Computed values

At the optB88-vdW//rev-vdW-DF2 level, the reaction Ru(acac)2(CO)2* → Ru(acac)2(CO)* + CO* on Al-terminated RuAl(100) precovered with 22.3 Ru per nm² (1.61 nm² cell, acac: acetylacetonate) (remark: the same calculation in rev-vdW-DF2 missed its lab check on clean surfaces' barriers; the program warned about an electronic state; the search may have missed a lower arrangement of the layer; the clean surface was searched harder than the layer; it binds differently on the clean surface) shows a TS energy shift, covered minus clean surface, gas-referenced of -1.49 eV.
According to HSE06 on r2SCAN+rVV10 geometries, MoSe2 (2H polytype, P63/mmc) containing 6.7×10²⁰ Cl atoms per cm³ on 2.08% of its Se lattice sites (bulk vdW solid, neutral dopant array, undoped-host lattice parameters from r2SCAN+rVV10, site point group 3m, SOC off) (remark: this method missed its lab check; another form is close in energy, and other methods may prefer it) has an optical effective mass along the c axis (undoped host, rigid bands, same electron concentration) of 0.558 mₑ and a Drude effective mass transverse to the c axis of the dopant-free host with the same number of electrons in rigid bands of 0.662 mₑ.